First-principles data

crystal & symmetry & system & method & remark & result & experiment \\
\hline
hexagonal intermetallic CrNi3 & P-6m2, #187 & - & GGA-PBEsol & - & ΔE_f 0.04 eV per atom & - \\
Sc6MgCdC2 & Fm-3m & - & GGA-PBEsol & - & bulk modulus B_0 94 GPa & - \\
RuNbO4 & Cmmm & (100) surface, 9.7 Å film & GGA-PBEsol & - & nearest-neighbor distance averaged over all atoms 1.936 Å; slab thickness d between the centres of the outermost atoms 8.876 Å; minimum distance between any two atoms 1.820 Å & - \\
β-iron monoboride(001) & - & 5.9 Å slab & r2SCAN meta-GGA & - & magnetization M 1.09 μB/atom & - \\
tetragonal copper cadmium gallium sulfide (CuCd2GaS4) & I-42m, #121 & Mg at the Cu position, site fraction 1/5 & r2SCAN meta-GGA & - & substitution energy -0.97 eV & - \\
Cd2Hg3ZnSe3Te3 & Cm & - & SevenNet-l3i5 (machine-learned potential) & - & bulk modulus B_0 38 GPa & - \\
tetragonal BaSrCu4B4O12 & I422, #97 & - & HSE06 hybrid DFT & not the ground state & calculated electronic band gap 3.24 eV & - \\
TaS2 & - & Sb substituting for Ta in a sheet, 1 in 12 & r2SCAN meta-GGA & doubtful: it includes the strain energy of another functional's geometry & substitution energy 3.14 eV & - \\
rhombohedral lanthanum yttrium scandium oxide (La2YScO6) & R3, #146 & - & AM05 & - & ΔE_f -3.52 eV per atom & - \\
rhombohedral ordered Mg0.5Zn0.5O & R-3m, #166 & neutral Mg antisite on the Zn site, 52-atom supercell & GGA-PBEsol & - & average outward breathing displacement of the defect's nearest neighbours -0.021 Å; largest displacement magnitude among host-lattice atoms 0.022 Å & - \\
Mo6IrNi & Pm-3 & - & GGA-PBE & - & DOS near E_F (about ±0.4 eV) 1.143 states/eV per atom & - \\
cubic wolfram (W) & Im-3m, #229 & (111) surface plane, 4.6 Å slab & DFT-LDA & - & work function φ 4.28 eV & work function = 4.3 eV (single crystal, (111) face, thermionic emission) \\
rhombohedral Hg3B2O6 & R-3c, #167 & 2D sheet, layer count 2 & HSE06@PBE & - & CBM depth below vacuum 3.28 eV & - \\
HfWO4 & Cmmm & - & GGA-PBE & - & lowest ω_opt(Γ) (< 0 if imaginary) -127.3 cm^-1 & - \\
orthorhombic iridium platinum germanide (IrPtGe2) & Pmc2_1, #26 & (010) surface plane, 12.5 Å slab & GGA-PBEsol & doubtful: it includes the strain energy of another functional's geometry & surface formation energy 1.97 J m-2 & - \\
Li2CdSn & Fm-3m & - & GGA-PBEsol & - & mean atomic volume 18.1 Å3/atom & - \\